1. AlIn2GaPAs3 [Cm]: PBEsol In3GaPAs3–Al3GaPAs3 mixing energy (P3m1 endmembers as reference) 4.186 meV/atom